crystal	system	theory	remark	C_Q(⁷¹Ga) [MHz]
amorphous InGaZnO4	Ga atom (bonded to 4 O; 2.85 Å from the defect) at an O vacancy holding one H (charge +1; as H on metal; the missing O was bonded to 1 In and 2 Zn; nearest metals Zn at 2.0 Å, In at 2.1 Å, Zn at 2.3 Å, Ga at 2.8 Å and Ga at 3.0 Å)	LAK on r2SCAN geometries	such values missed their lab check; a learned potential made the glass	16.5